r2SCAN meta-GGA run on Ga1 Pa1 Tc2 (#123) finished: computed electronic band gap Eg with SOC included = 0.00 eV
HSE06 hybrid DFT run on NiPd4AlP (P4/mmm) finished: computed band gap = 0.0 eV
r2SCAN meta-GGA run on BaYCu2Ge2 (P-3m1) finished: compression modulus = 68 GPa
r2SCAN meta-GGA run on Lu1 O7 P2 Rb1 (#14) finished: G-modulus = 28.0 GPa, Young's modulus (Y) = 67.8 GPa, negative ratio of transverse to axial strain = 0.21, mass per unit volume = 4.17 g/cm³, bulk modulus = 37.3 GPa, universal anisotropic index = 1.4
r2SCAN meta-GGA run on YRh2B (P6222) finished: Re εr at 633 nm wavelength = 5.5, imaginary part of the dielectric function at 633 nm = 24
r2SCAN meta-GGA run on Mg2 Y1 (#62) finished: number of electrons in occupied 4d states per Y atom = 2.8, centroid of the occupied Y 4d PDOS (EF = 0) = -1.11 eV
r2SCAN meta-GGA run on Ca2 Cu1 N1 Rh1 (#123) finished: spectral width of the indefinite-permittivity range = 0.25 eV, avg. Im ε_inter for λ from 800 to 2500 nm = 16
r2SCAN meta-GGA run on Er1 Hg3 (#194) finished: L* = 86, redness (a*) = 3, color parameter b* = 6, C* (CIELAB color) = 6
r2SCAN meta-GGA run on Cr2 O8 Rb1 Tl1 (#147) finished: CBM effective mass = 2.60 m₀
r2SCAN meta-GGA run on Ag1 Sr1 Zn2 (#160) finished: computed band gap = 0.0 eV
r2SCAN meta-GGA run on Ca1 Ge6 Mn4 (#121) finished: net magnetization = 0.0 μ_B/atom
r2SCAN meta-GGA run on Ca1 Ga4 Pt6 (#187) finished: worst-axis ρ0λ = 26.5 ×10⁻¹⁶ Ω m²